Compound  Symmetry  System  Method  Result
SnGeO4  Pnc2  -3% biaxial strain in the (001) plane  PET-MAD-S 1.6+D3(BJ) (machine-learned potential)  energy relative to the unstrained structure 24.24 meV/atom; average in-plane stress (tensile positive) -12.47 GPa
Ruddlesden-Popper Ba2PbO4  I4/mmm, No. 139  +1.8% [001]/[110] shear strain  PBE  energy relative to the unstrained structure 0.706 meV/atom; τ_shear 0.682 GPa
InP  -  uniaxial strain ∥ [110]: +1.5%  PET-MAD-S 1.6 (machine-learned potential)  energy relative to the unstrained structure 1.213 meV/atom; uniaxial stress σ (positive in tension) 1.105 GPa
cubic Si3N4  -  +0.75% biaxial strain parallel to (001)  MACE-MPA-0 (machine-learned potential)  energy relative to the unstrained structure 1.935 meV/atom; average in-plane stress (tensile positive) 4.805 GPa
rhombohedral In4NP3  R3m, No. 160  ε = -3% along [1-100], all other strain components zero  MACE-MPA-0+D3(BJ) (machine-learned potential)  energy relative to the unstrained structure 7.988 meV/atom; uniaxial stress σ (positive in tension) -3.751 GPa
ZrTe2  -  two-dimensional crystal, -1.5% in-plane biaxial strain  PET-OMAD-S (machine-learned potential)  energy relative to the unstrained structure 3.208 meV/atom; mean in-plane stress (σxx + σyy)/2 (negative in compression) -0.856 N/m
rhombohedral Co2CuAl2  R-3m, No. 166  -3.6% biaxial (0001) strain at constant perpendicular cell length  PET-OMat-S (machine-learned potential)  energy relative to the unstrained structure 34.05 meV/atom; average in-plane stress (tensile positive) -13.02 GPa
tetragonal Be3MgO4  I-42m, No. 121  -1% biaxial strain parallel to (100)  MACE-MPA-0 (machine-learned potential)  energy relative to the unstrained structure 1.283 meV/atom; average in-plane stress (tensile positive) -2.536 GPa
rhombohedral Ti2VTa2C5  R-3m, No. 166  -1.5% biaxial strain parallel to (0001)  r2SCAN  energy relative to the unstrained structure 9.532 meV/atom; average in-plane stress (tensile positive) -10.12 GPa
hexagonal SiC  P63mc, No. 186  +1.6% biaxial strain parallel to (0001)  Tersoff (force field)  energy relative to the unstrained structure 9.474 meV/atom; average in-plane stress (tensile positive) 9.112 GPa
rhombohedral ordered Sn0.125Ge0.875  R3m, No. 160  +3% biaxial (0001) strain at constant perpendicular cell length  MACE-MPA-0 (machine-learned potential)  energy relative to the unstrained structure 19.93 meV/atom; average in-plane stress (tensile positive) 3.885 GPa
trigonal Sc2InGaO6  P-3m1, No. 164  uniaxial strain ∥ [0001]: -1.5%  PBE  energy relative to the unstrained structure 2.116 meV/atom; uniaxial stress σ (positive in tension) -3.308 GPa